Q: What does DFT (r2SCAN) give for YGePo (P$\bar{3}$m1)?
A: The volumetric mass density is 6.75 g/cm³, the formation energy ΔE$_{cp}$ relative to the most competing phases is 179 meV per atom, the E$_{coh}$ per atom is 4.20 eV atom⁻¹ and the total density of states (TDOS) at E$_F$ is 0.21 per eV per atom.

Task: estimate the DFT (r2SCAN) result for the (601) facet of Na$_6$Li$_5$Cu$_3$SnTe$_9$ (C222$_1$) (remark: may be polar).
Answer: surface energy per unit area 0.34 J m-2

Q: What does r2SCAN+rVV10 give for NaHgAs (F$\bar{4}$3m)?
A: The incompressibility is 46 GPa.

Q: What does spin-polarised G0W0 from HSE06 (with r2SCAN+U's spin-orbit coupling added) give for Li$_2$MgIn$_2$VO$_6$ (C2/m) (start: HSE06)?
A: The fundamental gap from one-shot GW on top of HSE06 including spin–orbit effects is 2.23 eV, the splitting between majority- and minority-spin CBMs (HSE06-based G0W0, SOC included) is 0.00 eV and the offset of the lowest unoccupied d level above the conduction band edge from HSE06-based G₀W₀ including spin-orbit coupling is 3.79 eV.

Task: estimate the PBEsol+DMFT at 600 K with a fixed double counting, paramagnetic result for TcMn$_4$Os$_3$ (P$\bar{6}$m2) (double counting: fixed, kelvin: 600).
Answer: paramagnetic DMFT band gap 0.0 eV, m*/m$_{band}$ (DMFT) 2.10, DMFT electronic specific heat coefficient per formula unit 41.2 mJ/(mol K²), largest dynamically screened local magnetic moment along a single axis in the paramagnetic phase (DMFT) 1.30 μ_B and largest instantaneous local magnetic moment along one axis from DMFT 2.51 μ_B

Task: estimate the hybrid DFT (HSE06) result for Fe$_2$Se$_3$ (Imm2).
Answer: calculated energy gap 1.70 eV

Task: estimate the PET-OMat, harmonic, on a structure that the potential relaxed and DFT didn't result for YCrNbO$_6$ (Pc).
Answer: lowest Γ-point optical phonon frequency from a machine-learned potential (negative if imaginary) 38 cm^-1, MLIP highest zone-center phonon frequency without the non-analytical correction 824 cm^-1, lowest cell-doubling zone-boundary phonon frequency (MLIP, imaginary modes shown as negative) 19 cm^-1, MLIP minimum phonon frequency ω$_{min}$ (negative if imaginary, otherwise 0) 0 cm^-1, MLIP maximum phonon frequency 824 cm^-1 and MLIP-predicted mean phonon wavenumber 359 cm^-1

Q: What does DFT (r2SCAN) give for SrYO2 (P21/m)?
A: The calculated energy gap is 0.00 eV.